amorphous InGaZnO4 (cooled at 270 K/ps), O atom (bonded to 2 Ga and 1 Zn; 3.70 Å from the defect) at interstitial H (charge -1; as H on metal; nearest metals Ga at 1.8 Å, Zn at 1.8 Å, Zn at 2.0 Å, Ga at 2.7 Å and In at 3.5 Å); DFT-r2SCAN (remark: such values missed their lab check; a learned potential made the glass; usually not the lowest form at this charge); oxygen-17 quadrupolar coupling C_Q 5.44 MHz; quadrupolar asymmetry 0.68